Simulation summary

thermal ALD of Ir on Ir(111) from Ir(acac)3, then SiH(CH3)3, doses: 10 Pa for 2 s then 100 Pa for 10 s, with 5 s purges, acac: acetylacetonate | a mean-field microkinetic model on rev-vdW-DF2 (worse than guessing on published processes) (remark: this model missed its lab check; the model has no sink for the precursor's carbon, so any that stays limits growth; no growth of Ir, with solid C favoured; that may be false, as this functional puts deposition too far uphill) | net GPC (Ir, 100 °C) 0.00 atoms/nm² | net GPC (Ir, 200 °C) 0.00 atoms/nm² | net GPC (Ir, 300 °C) 0.00 atoms/nm² | net GPC (Ir, 400 °C) 0.00 atoms/nm²